Simulation summary

1. C8H10N4O2 (P-1): r2SCAN+rVV10 energy separation between the two highest valence bands 0.17 eV
2. BeLi4F6 (Cc): DFT-r2SCAN energy separation between the two highest valence bands 0.00 eV
3. BeLaCsSe3 (Cmcm): r2SCAN+rVV10 energy separation between the two highest valence bands 0.00 eV
4. Rh2Hf2SbAs (Pm): DFT-r2SCAN energy separation between the two highest valence bands 0.00 eV
5. C3H8N2O (P21/c): r2SCAN+rVV10 energy separation between the two highest valence bands 0.00 eV
6. CuTmSrSe3 (Cmcm): DFT-r2SCAN energy separation between the two highest valence bands 0.00 eV
7. C22H20Br2N4O6S2 (P-1): r2SCAN+rVV10 energy separation between the two highest valence bands 0.49 eV
8. RbK2As (Fm-3m): r2SCAN+rVV10 energy separation between the two highest valence bands 0.00 eV
9. VCeO4Cl (C2/m): DFT-r2SCAN energy separation between the two highest valence bands 0.09 eV
10. Sr4SCl6 (P42/nmc): r2SCAN+rVV10 energy separation between the two highest valence bands 0.00 eV
11. C10H13NO4 (P-1): r2SCAN+rVV10 energy separation between the two highest valence bands 0.08 eV
12. AgTaP4O13 (P212121): DFT-r2SCAN energy separation between the two highest valence bands 0.00 eV